Simulation summary

Calculations on tetragonal ZnNi2O4 in I4_1/a, No. 88 with hybrid DFT (HSE06) yield a calculated band gap of 1.72 eV.